Simulation summary

At the DFT-r2SCAN level, V3Mo2Ru [P4/mmm] shows an interband contribution to ε_2 at 3 eV of 26 and an interband contribution to ε_2 at 5 eV of 14.